1. GeSb2S4 (I-4m2): DFT (LDA) lowest Γ-point phonon frequency excluding acoustic modes (imaginary reported as negative) -127.2 cm-1
2. Sc2InAlN4 (Cm), at 10 GPa: DFT-PBE total (electronic + ionic) dielectric constant 36.7
3. Ga2Al2GeO8 (Cm), -2% uniaxial strain along [001]: DFT-PBEsol strain-induced change in total energy 3.336 meV atom⁻¹, uniaxial tensile stress (negative in compression) -4.911 GPa
4. IrPdSi2 (Pmn2_1): MACE-MPA-0 (machine-learned potential) isotropic shear modulus μ (Hill approximation) 76.80 GPa, modulus of elasticity (Hill average) 201.3 GPa, isotropic Poisson ratio (VRH) 0.310, longitudinal wave speed cL in a polycrystal 5.273 km s⁻¹, vt (polycrystal) 2.765 km s⁻¹, Debye temperature from elastic constants 376.2 K
5. Al2PN (P-4m2): DFT-PBEsol formation enthalpy -0.80 eV per atom
6. Al2S3 (R-3c): PET-OMat-S (machine-learned potential) (remark: without LO-TO splitting) highest phonon wavenumber at q = 0 (without LO–TO splitting) 392 cm-1
7. Zn2SSe (P4/nmm): DFT (LDA) average volume per atom 16.7 Å^3/atom
8. CuZn5O6 (P3m1): DFT-PBEsol total magnetic moment per atom 0.03 Bohr magnetons per atom
9. V4Mn2Ni3O18 (P-1): PBE+U maximum spin magnetic moment on a single atom 3.140 μB
10. ScTaO4 (Cmmm): DFT-PBE direction-averaged hole mass mh (harmonic mean) 2.227 mₑ, isotropic shear modulus μ (Hill approximation) 93.19 GPa, modulus of elasticity (Hill average) 239.8 GPa
11. CdTe, -3% biaxial strain in the (001) plane, other dimensions held: PBE0 calculated Eg^dir 2.242 eV; vs experiment: unstrained CdTe (F-43m): band gap 1.56 eV (0 K)
12. HfTi3O8 (Immm), +2.25% biaxial strain in the (001) plane, other dimensions held: PET-OMat-S (machine-learned potential) strain-induced change in total energy 19.91 meV atom⁻¹, mean in-plane stress (negative in compression) 12.00 GPa